DFT results

CsCl-type LiPd in Pm-3m / PBEsol / compression modulus 86 GPa
rhenium titanium molybdenum telluride (ReTiMo₂Te₈) in Pmm2, orthorhombic / rVV10 / compression modulus 39 GPa
Ga3AlAs2Sb2 in P3m1 / PET-OMat-S (machine-learned potential) / compression modulus 52 GPa
strontium tin niobium oxide (SrSnNb₂O₈) in C2/m, monoclinic / HSE12s / compression modulus 55 GPa
CaPtGeSi2 in I4mm / PET-OMat-S (machine-learned potential) / compression modulus 92 GPa
SiTeS in I2₁2₁2₁, orthorhombic / r2SCAN / compression modulus 23 GPa
Sc2LaAl9 in R-3m / PET-OMat-S (machine-learned potential) / compression modulus 81 GPa
intermetallic SrMn₂Sn₂ in I4/mmm, tetragonal / PET-OMat-S (machine-learned potential) (remark: doubtful: the cell is unstable against strain in DFT) / compression modulus 38 GPa
potassium iridium selenide (KIrSe₂) in P-3m1, trigonal / PBEsol0 / compression modulus 69 GPa
intermetallic TiAu₂Cd in Fm-3m, cubic / PET-OMat-S (machine-learned potential) / compression modulus 121 GPa
intermetallic Ta₂RhCo in P4/mmm, tetragonal / PET-OMat-S (machine-learned potential) / compression modulus 215 GPa
ordered Si₀.₂₅Ge₀.₇₅SSe in Imm2, orthorhombic / rVV10 / compression modulus 21 GPa
Fe3CoNi2Zn2N2 in Fmmm / PET-OMat-S (machine-learned potential) / compression modulus 154 GPa
GaAl₂As₂Sb in Cm, monoclinic / PBEsol / compression modulus 64 GPa
Ba2Al3Sn in Pmm2 / PBEsol / compression modulus 41 GPa
calcium copper gallium germanide (CaCu₂GaGe) in I4mm, tetragonal / PBEsol / compression modulus 84 GPa
Li₂RhO₂F in P-3m1, trigonal / PET-OMat-S (machine-learned potential) / compression modulus 98 GPa
Y2Se3 in P21/m / PBEsol / compression modulus 31 GPa
Cd₄Hg₂S₃Te₂Se in Cm, monoclinic / PBEsol / compression modulus 50 GPa
LaAgMoWO₈ in I-4, tetragonal / PBEsol / compression modulus 80 GPa
Cd2Si2PAs3 in C2 / SG4 / compression modulus 72 GPa
InAl₄N₂P₃ in R3m, rhombohedral / LDA / compression modulus 106 GPa
intermetallic Sc₃NiCu₂ in Cmmm, orthorhombic / PET-OMat-S (machine-learned potential) / compression modulus 93 GPa
Sr2Sn in Fm-3m / PBEsol / compression modulus 27 GPa
NbNi5 in F-43m / PET-OMat-S (machine-learned potential) / compression modulus 205 GPa
lutetium rhodium hydride (LuRhH₆) in R-3m, rhombohedral / PBEsol / compression modulus 90 GPa
TlMgScCl6 in P312 / vdW-DF2 / compression modulus 21 GPa
magnesium cadmium sulfide (MgCd₂S₃) in P-3m1, trigonal / r2SCAN / compression modulus 82 GPa
intermetallic Cu₃Ti in Fm-3m, cubic / PET-OMat-S (machine-learned potential) / compression modulus 137 GPa
lanthanum zirconium arsenide (LaZrAs₂) in R-3m, rhombohedral / PBEsol / compression modulus 98 GPa
intermetallic LaAuZn₂Ga in I-4m2, tetragonal / SevenNet-l3i5 (machine-learned potential) / compression modulus 80 GPa
ordered Sr₀.₅Ca₀.₅PdSi in P4mm, tetragonal / HSE06 / compression modulus 57 GPa